Q: What does PBE0 give for rhombohedral HgCdSeTe (R3m, rhombohedral) (keeping the HgZnSeTe lattice)?
A: The theoretical band-gap energy is 1.06 eV.

Q: What does DFT-PBEsol give for a two-dimensional (2D) nanosheet of In<sub>8</sub>Te<sub>4</sub>Se<sub>3</sub>S (strained +1.5% along both in-plane axes)?
A: The theoretical band-gap energy is 1.09 eV.

Q: What does DFT-r2SCAN give for orthorhombic Ti<sub>2</sub>TaVSe<sub>8</sub> (Cmm2, orthorhombic)?
A: The theoretical band-gap energy is 0.00 eV.

Task: estimate the HSE06@PBE result for Ta3NbO10 (Pm) (+4.5% biaxial strain in the (100) plane).
Answer: theoretical band-gap energy 3.48 eV

Q: What does HSEsol give for trigonal Mg<sub>3</sub>S<sub>2</sub>Se (P3m1, trigonal)?
A: The theoretical band-gap energy is 3.79 eV.

Q: What does WC give for tetragonal ZrTiN<sub>2</sub> (P4/mmm, tetragonal) (+1% strain along [001], no Poisson relaxation)?
A: The theoretical band-gap energy is 0.00 eV.

Task: estimate the DFT (LDA) result for rhombohedral Ge<sub>2</sub>ZrSnO<sub>6</sub> (R3m, rhombohedral).
Answer: theoretical band-gap energy 2.15 eV

Task: estimate the MS2 result for fluorite-type Al<sub>2</sub>Cu (Fm-3m, cubic).
Answer: theoretical band-gap energy 0.00 eV
Experiment gives Al2Cu (Al2Cu type, I4/mcm) a band gap of 0 eV (a metal, no gap).

Q: What does GLLB-SC give for cubic KNbCl<sub>6</sub> (F-43m, cubic)?
A: The theoretical band-gap energy is 3.71 eV.

Q: What does DFT (LDA) give for cubic perovskite SrNbO<sub>3</sub> (Pm-3m, cubic) (under biaxial strain of +0.5% in the (001) plane)?
A: The theoretical band-gap energy is 0.00 eV.

Q: What does GW (G0W0 from PBE) give for AlN (+2.4% biaxial strain in (11-20), no Poisson relaxation)?
A: The theoretical band-gap energy is 5.34 eV.
Experiment gives unstrained AlN (2H, P63mc) a band gap of 6.2 eV (direct).

Task: estimate the DFT (LDA) result for tetragonal Ge<sub>3</sub>ZrHf<sub>2</sub>O<sub>9</sub> (P4/mmm, tetragonal).
Answer: theoretical band-gap energy 1.41 eV

Q: What does PBE0@PBE give for MgSe (P63mc) (on the lattice of MgS)?
A: The theoretical band-gap energy is 4.89 eV.
As measured, unstrained MgSe (zinc blende, F-43m) has a band gap of 4.05 eV (300 K).

Task: estimate the DFT-PBEsol result for hexagonal HfMo (P-6m2, hexagonal) (keeping the HfV lattice).
Answer: theoretical band-gap energy 0.00 eV

Task: estimate the revPBE result for InGa3O6 (R3).
Answer: theoretical band-gap energy 1.93 eV
Experimentally, (In0.25Ga0.75)2O3 (alloy) has a band gap of 4.55 eV (PLD film).

Q: What does PBE+D3(BJ) give for monoclinic In<sub>2</sub>SeS (Cm, monoclinic)?
A: The theoretical band-gap energy is 0.71 eV.